{"compound": "gaseous SiMe(NCO)", "system": "name: (isocyanato)(methyl)silicon", "method": "binary-encounter-Bethe (BEB) theory on G0W0 levels//ωB97X-D3(BJ)", "remark": "not checked against measurements", "k_ion (Maxwellian electrons, k_BT = 2 eV) [m³/s]": 3.6e-16, "k_ion (Maxwellian electrons, k_BT = 3 eV) [m³/s]": 2.6e-15, "k_ion (Maxwellian electrons, k_BT = 5 eV) [m³/s]": 1.6e-14, "k_ion (Maxwellian electrons, k_BT = 10 eV) [m³/s]": 7.8e-14}
{"compound": "gaseous SnH2(NH2)2", "system": "name: diamidodihydridotin", "method": "binary-encounter-Bethe (BEB) theory on G0W0 levels//ωB97X-D3(BJ)", "remark": "not checked against measurements", "k_ion (Maxwellian electrons, k_BT = 2 eV) [m³/s]": 3.2e-16, "k_ion (Maxwellian electrons, k_BT = 3 eV) [m³/s]": 2.5e-15, "k_ion (Maxwellian electrons, k_BT = 5 eV) [m³/s]": 1.6e-14, "k_ion (Maxwellian electrons, k_BT = 10 eV) [m³/s]": 7.9e-14}